Calculated properties

crystal, case, method, remark, log10 of the rate constant of the forward reaction in s⁻¹ at 200 °C, log10 of the rate constant of the forward reaction in s⁻¹ at 300 °C, log10 of the rate constant of the forward reaction in s⁻¹ at 400 °C, "log10 of the reverse rate coefficient in s⁻¹ per surface site at 300 °C, for unit coverages of the reacting species"
"O-transfer step from adsorbed CF3C(O)CC(O)CF(O)O to the Cu(111) surface, CF3C(O)CC(O)CF(O)O* → CF3C(O)CC(O)CFO* + O*", -, harmonic transition-state theory on r2SCAN+rVV10//rev-vdW-DF2, the same calculation in rev-vdW-DF2 missed its lab check on barriers, 7.2, 8.3, 9.0, 6.3
elementary step *AlH(Me-amd) → *AlH + *Me-amd on the Al/Rh termination of RhAl(110), "Me-amd: N,N'-dimethylacetamidinate", harmonic transition-state theory on RPBE//rev-vdW-DF2, a much lower path may exist; DFT didn't follow the whole path, -18.6, -13.5, -10.0, 1.4